Q: What does transition-state theory on HSE06-D3(BJ)//r2SCAN+rVV10 give for the reaction [C2H2N3]* + MoCl5 → Cl* + [C2H2N3]MoCl4 at a full inhibitor layer of 1,2,4-triazole (bound by triazole + OH* → C2H2N3* + H2O; 3.4 per nm²) on amorphous SiO2 with 4.1 OH/nm² (lateral cell area 1.45 nm², under 10 Pa of gas) (remark: not checked against measurements; one patch of a glass that a learned potential made; the slab has a lower form; with estimated vibrations)?
A: The Arrhenius activation energy referenced to the adsorbed state at 400 °C is 1.32 eV, the log10(k/s⁻¹) from the adsorbed state at 400 °C is 3.4, the log10 of the rate constant of the reverse reaction in s⁻¹ at 400 °C is 10.1 and the base-10 logarithm of the reactive sticking coefficient, 400 °C is -4.4.